Computed values

When SrMn₂F₆ in P3̄1m is calculated with r²SCAN+rVV10, the highest spin magnetic moment among all atomic sites is 4.439 μ_B. When a Sn substitutional on In (site 3 of 3) in Sc₄In₃N₇ in Imm2 (substituted fraction x = 1/6) is calculated with r²SCAN, the substitutional energy is 1.07 eV. We ran r²SCAN on SrLa₂Sn₂(100) surface in P4/mbm (9.0 Å thin film) and found that its specific surface energy is 0.93 J/m^2. When the (10-11) surface of V2S3 in R-3c (9.3 Å film) is calculated with DFT-LDA (remark: doubtful: it includes the strain energy of another functional's geometry), the specific surface energy is 1.47 J/m^2. We ran HSE on an Al substitutional on Mo in Mo₂Ga₂C in P6₃/mmc (substituted fraction x = 1/16) and found that its N(E) within ~0.4 eV of EF is 0.295 states/eV per atom. When neutral H at an interstitial site in Cu₈Sb in I4/mmm (27-atom supercell) is calculated with HSE, the N(E) within ~0.4 eV of EF is 0.230 states/eV per atom. We ran r²SCAN on RuOs₂Pd₄ in C2/m and found that its mean interatomic distance between osmium and its 12 nearest neighbouring atoms is 2.714 Å and its mean interatomic distance between ruthenium and its 12 nearest neighbouring atoms is 2.707 Å. When the (11-20) surface of Na2CdSTe in P3m1 (6.8 Å film) is calculated with N12-SX, the calculated band-gap energy is 2.54 eV.